Computed values

Task: estimate the HSE06-D3(BJ)//r2SCAN+rVV10 with a ωB97M-V cluster correction result for the etch step (*NH)Si(CH3)3 + H2O(g) → *NH2 + Si(CH3)3(OH)(g) (H2O breaking the last Si-N back bond) on (101)-oriented α-cristobalite SiO2 with 4.9 single surface silanol groups per square nanometer (simulation cell of 1.63 nm²) (remark: not checked against measurements).
Answer: adsorption energy before reaction (negative if bound) -0.66 eV, reaction energy (from the separated reactants to the separated products) 0.13 eV and reaction energy (from the separated reactants to the adsorbed products, before desorption) -0.55 eV

Task: estimate the r2SCAN+rVV10 result for the etch step (*Ge)GeHCl2 + H2O(g) → *GeH + GeHCl2(OH)(g) (H2O breaking the last Ge-Ge back bond) on Ge(111), with one H on each top Ge atom (1.25 nm² cell) (remark: not checked against measurements).
Answer: adsorption energy before reaction (negative if bound) -0.27 eV, reaction energy (from the separated reactants to the separated products) 0.45 eV, reaction energy (from the separated reactants to the adsorbed products, before desorption) 0.19 eV and desorption energy of the gaseous product 0.26 eV